Calculated properties

As6Ca8Sr [R-3] by r2SCAN + SOC => valence spin splitting 0.00 meV, valence spin splitting coefficient α 0.00 eV Å, conduction spin splitting 0.00 meV, conduction spin splitting coefficient α 0.00 eV Å
Na6S7Si2 [C2/c] by r2SCAN + SOC => valence spin splitting 0.00 meV, valence spin splitting coefficient α 0.00 eV Å, conduction spin splitting 0.00 meV, conduction spin splitting coefficient α 0.00 eV Å
Ir3Si5 [P21/c] by r2SCAN + SOC => valence spin splitting 0.00 meV, valence spin splitting coefficient α 0.00 eV Å, conduction spin splitting 0.00 meV, conduction spin splitting coefficient α 0.00 eV Å
O3RhY [Pnma] by r2SCAN + SOC => valence spin splitting 0.00 meV, valence spin splitting coefficient α 0.00 eV Å, conduction spin splitting 0.00 meV, conduction spin splitting coefficient α 0.00 eV Å
Br2HKMg [P4/mmm] by r2SCAN + SOC => valence spin splitting 0.00 meV, valence spin splitting coefficient α 0.00 eV Å, conduction spin splitting 0.00 meV, conduction spin splitting coefficient α 0.00 eV Å
AgCsF6Si [P312] by r2SCAN + SOC => valence spin splitting 4 meV, conduction spin splitting 0.00 meV
BaHgPdF6 [C2] by r2SCAN + SOC => valence spin splitting 2 meV, conduction spin splitting 10 meV
Br6Na2RbSc [R3] by r2SCAN + SOC => valence spin splitting 0.00 meV, conduction spin splitting 3 meV
CaPb2S3 [Immm] by r2SCAN + SOC => valence spin splitting 0.00 meV, valence spin splitting coefficient α 0.00 eV Å, conduction spin splitting 0.00 meV, conduction spin splitting coefficient α 0.00 eV Å
AgGaO5Se [C2/c] by r2SCAN + SOC => valence spin splitting 0.00 meV, valence spin splitting coefficient α 0.00 eV Å, conduction spin splitting 0.00 meV, conduction spin splitting coefficient α 0.00 eV Å
C15H15FN4O2S2 [P-1] by r2SCAN + SOC => valence spin splitting 0.00 meV, valence spin splitting coefficient α 0.00 eV Å, conduction spin splitting 0.00 meV, conduction spin splitting coefficient α 0.00 eV Å
C4Mg3O12Sr [R32] by r2SCAN + SOC => valence spin splitting 0.00 meV, conduction spin splitting 0.00 meV
C12H8FN2O2V [P-1] by r2SCAN + SOC => valence spin splitting 0.00 meV, valence spin splitting coefficient α 0.00 eV Å, conduction spin splitting 0.00 meV, conduction spin splitting coefficient α 0.00 eV Å
RbCaAlTe3 [Cmcm] by r2SCAN + SOC => valence spin splitting 0.00 meV, valence spin splitting coefficient α 0.00 eV Å, conduction spin splitting 0.00 meV, conduction spin splitting coefficient α 0.00 eV Å
C12H24MgO2 [P-1] by r2SCAN + SOC => valence spin splitting 0.00 meV, valence spin splitting coefficient α 0.00 eV Å, conduction spin splitting 0.00 meV, conduction spin splitting coefficient α 0.00 eV Å
HRbS3 [P21] by r2SCAN + SOC => valence spin splitting 0.00 meV, conduction spin splitting 0.00 meV